Computed values

La2PdSi3 (space group P6/mmm), neutral Pd-on-La antisite (next to 12 Si), 24-atom cell
functional: DFT-HSE06
density of states N(E) averaged over approximately E_F ± 0.4 eV: 0.358 states/eV per atom

MgTiIrRh (space group F-43m, no. 216), neutral Rh_Mg center, cell size N_atoms = 32
functional: DFT-HSE06
density of states N(E) averaged over approximately E_F ± 0.4 eV: 0.321 states/eV per atom

YRuIrB2 (space group I-4m2), Pt substituting for Ru, 1 in 5
functional: DFT (LDA)
density of states N(E) averaged over approximately E_F ± 0.4 eV: 0.302 states/eV per atom

TaW2MoS8 (space group Cm, no. 8), As_S center (site 1 of 8), 1 out of 32
functional: rVV10
remark: doubtful: it relaxed to a cell whose proportions differ from the given one's by over 8%
density of states N(E) averaged over approximately E_F ± 0.4 eV: 0.389 states/eV per atom

211 MAX phase vanadium aluminium carbide, Pb_V center, with 6.25% lead
functional: SOGGA
density of states N(E) averaged over approximately E_F ± 0.4 eV: 0.548 states/eV per atom

Ca5InSi2 (space group Fmmm, no. 69), neutral Ca_In center, cell size N_atoms = 32
functional: WC
density of states N(E) averaged over approximately E_F ± 0.4 eV: 0.547 states/eV per atom

rock-salt zirconium monocarbide, Ge_C center, 1 out of 16
functional: DFT-HSE06
density of states N(E) averaged over approximately E_F ± 0.4 eV: 0.119 states/eV per atom

HfAg3 (space group P4/nmm, no. 129), neutral V_Ag center (site 2 of 3), cell size N_atoms = 32
functional: DFT-r2SCAN
density of states N(E) averaged over approximately E_F ± 0.4 eV: 0.324 states/eV per atom